r2SCAN run on SrAuIn3 (I4mm), (110) surface finished: electron work function = 3.62 eV
r2SCAN run on (201) tetragonal LaPt2GaSi surface (P4/nmm) finished: electron work function = 3.59 eV
r2SCAN run on (210) tetragonal YNi4As2 surface (P42/mnm), no spin finished: electron work function = 3.67 eV
r²SCAN+rVV10 run on (0001) trigonal PtAgBi2 surface (P-3m1) finished: electron work function = 4.00 eV
r2SCAN run on (001) tetragonal Sc2Sb surface (P4/nmm) finished: electron work function = 2.90 eV
r²SCAN+rVV10 run on (001) tetragonal platinum monoxide surface (P42/mmc) finished: electron work function = 5.76 eV
r2SCAN run on CePd2Sn2 (P21/m), (103) surface finished: electron work function = 4.05 eV
r2SCAN run on (10-11) hexagonal SmGa2 surface (P6/mmm) finished: electron work function = 3.98 eV